hexagonal C₂GaMn₄Zn (P6̄m2)
functional: PBEsol
transverse sound velocity v_t of the polycrystalline aggregate: 3.642 km s⁻¹
θ_D from the mean sound velocity: 547.9 K

Sr4Al5Ga (Amm2)
functional: PBEsol
transverse sound velocity v_t of the polycrystalline aggregate: 2.693 km s⁻¹
θ_D from the mean sound velocity: 289.5 K

monoclinic ordered Ta₂.₇₅Nb₀.₂₅Se₁₂I (P2)
functional: PBEsol
transverse sound velocity v_t of the polycrystalline aggregate: 1.136 km s⁻¹
θ_D from the mean sound velocity: 127.9 K

tetragonal Ca₂MgNZn (P4/mmm)
functional: HSE12s
transverse sound velocity v_t of the polycrystalline aggregate: 3.542 km s⁻¹
θ_D from the mean sound velocity: 425.1 K

Cs3Bi3S3Te2Se (Cm)
functional: PBEsol
transverse sound velocity v_t of the polycrystalline aggregate: 1.718 km s⁻¹
θ_D from the mean sound velocity: 176.9 K

orthorhombic Fe₄GaVW₂ (Pmmm)
functional: PET-OMat-S (machine-learned potential)
transverse sound velocity v_t of the polycrystalline aggregate: 2.195 km s⁻¹
θ_D from the mean sound velocity: 314.7 K

orthorhombic CdCu₂Mg₂PtY₃ (Amm2)
functional: PET-OMat-S (machine-learned potential)
transverse sound velocity v_t of the polycrystalline aggregate: 1.944 km s⁻¹
θ_D from the mean sound velocity: 233.4 K

triclinic Co₂Cu₆Ni₃Pt₅ (P1)
functional: EAM (force field)
transverse sound velocity v_t of the polycrystalline aggregate: 1.909 km s⁻¹
θ_D from the mean sound velocity: 278.6 K

orthorhombic Cu₃Mo₂Pt₆W (Cmmm)
functional: EAM (force field)
transverse sound velocity v_t of the polycrystalline aggregate: 1.668 km s⁻¹
θ_D from the mean sound velocity: 230.3 K

cubic ordered Mo₀.₂₅W₀.₇₅ (Fm3̄m)
functional: SG4
transverse sound velocity v_t of the polycrystalline aggregate: 2.974 km s⁻¹
θ_D from the mean sound velocity: 394.9 K

InAuAs2 (C2/m)
functional: PBEsol
transverse sound velocity v_t of the polycrystalline aggregate: 1.856 km s⁻¹
θ_D from the mean sound velocity: 221.7 K

orthorhombic Al₂Au₃Ca₂Ga₂In (I2₁2₁2₁)
functional: PET-OMat-S (machine-learned potential)
transverse sound velocity v_t of the polycrystalline aggregate: 1.606 km s⁻¹
θ_D from the mean sound velocity: 194.3 K

rhombohedral ordered Cs₀.₅Rb₀.₅ICl₆ (R3̄m)
functional: AM05
transverse sound velocity v_t of the polycrystalline aggregate: 0.928 km s⁻¹
θ_D from the mean sound velocity: 96.90 K

tetragonal Br₈NiPtTl₄ (I4/mmm)
functional: SevenNet-l3i5 (machine-learned potential)
transverse sound velocity v_t of the polycrystalline aggregate: 1.024 km s⁻¹
θ_D from the mean sound velocity: 102.5 K

orthorhombic AlCuPdPt (Fmmm)
functional: r2SCAN
transverse sound velocity v_t of the polycrystalline aggregate: 2.355 km s⁻¹
θ_D from the mean sound velocity: 329.7 K

Fe4Ir (I4/m)
functional: PBEsol
transverse sound velocity v_t of the polycrystalline aggregate: 2.981 km s⁻¹
θ_D from the mean sound velocity: 435.0 K

La2Pt2Si3Ge (Amm2)
functional: PET-OMat-S (machine-learned potential)
transverse sound velocity v_t of the polycrystalline aggregate: 2.514 km s⁻¹
θ_D from the mean sound velocity: 306.8 K

rhombohedral CrGaInO₆Sc (R3)
functional: PBEsol
transverse sound velocity v_t of the polycrystalline aggregate: 3.764 km s⁻¹
θ_D from the mean sound velocity: 566.9 K

orthorhombic NbTa₆W₂ (Immm)
functional: MACE-MPA-0 (machine-learned potential)
transverse sound velocity v_t of the polycrystalline aggregate: 1.908 km s⁻¹
θ_D from the mean sound velocity: 246.0 K

monoclinic Ge₄LuSc₃ (Cm)
functional: r2SCAN
transverse sound velocity v_t of the polycrystalline aggregate: 3.142 km s⁻¹
θ_D from the mean sound velocity: 384.6 K

orthorhombic AsBi₃Na₄Rb₈ (Imm2)
functional: MACE-MPA-0 (machine-learned potential)
transverse sound velocity v_t of the polycrystalline aggregate: 1.347 km s⁻¹
θ_D from the mean sound velocity: 126.0 K

monoclinic Ba₄Mo₂O₃S₅ (C2/m)
functional: PBEsol
transverse sound velocity v_t of the polycrystalline aggregate: 2.748 km s⁻¹
θ_D from the mean sound velocity: 334.4 K

Al5As3Sb2 (Cm)
functional: PBEsol
transverse sound velocity v_t of the polycrystalline aggregate: 2.943 km s⁻¹
θ_D from the mean sound velocity: 332.2 K

monoclinic PbS₆SnSr₄ (C2)
functional: SevenNet-l3i5 (machine-learned potential)
transverse sound velocity v_t of the polycrystalline aggregate: 2.433 km s⁻¹
θ_D from the mean sound velocity: 267.3 K

tetragonal ordered Cs₀.₅Rb₀.₅CuF₃ (I422)
functional: PET-MAD-S 1.6 (machine-learned potential)
transverse sound velocity v_t of the polycrystalline aggregate: 2.065 km s⁻¹
θ_D from the mean sound velocity: 275.7 K

CsRb3RhO4 (Cm)
functional: MACE-MPA-0 (machine-learned potential)
transverse sound velocity v_t of the polycrystalline aggregate: 1.613 km s⁻¹
θ_D from the mean sound velocity: 188.0 K

orthorhombic Pd₅Pt₃W (Imm2)
functional: EAM (force field)
transverse sound velocity v_t of the polycrystalline aggregate: 1.766 km s⁻¹
θ_D from the mean sound velocity: 240.8 K

rhombohedral Co₂Ni₂Pd (R3̄m)
functional: PBEsol
transverse sound velocity v_t of the polycrystalline aggregate: 3.187 km s⁻¹
θ_D from the mean sound velocity: 471.2 K

Sc3MnNi2 (P4/mmm)
functional: PBEsol
transverse sound velocity v_t of the polycrystalline aggregate: 2.986 km s⁻¹
θ_D from the mean sound velocity: 399.1 K

monoclinic Cd₆S₂SeTe₃ (Cm)
functional: PET-OMat-S (machine-learned potential)
transverse sound velocity v_t of the polycrystalline aggregate: 1.641 km s⁻¹
θ_D from the mean sound velocity: 173.7 K

Hf6Re2WPt3 (Cmmm)
functional: r2SCAN
transverse sound velocity v_t of the polycrystalline aggregate: 2.182 km s⁻¹
θ_D from the mean sound velocity: 278.6 K

Fe2Co2Ni3Au5 (Cm)
functional: EAM (force field)
transverse sound velocity v_t of the polycrystalline aggregate: 1.617 km s⁻¹
θ_D from the mean sound velocity: 227.6 K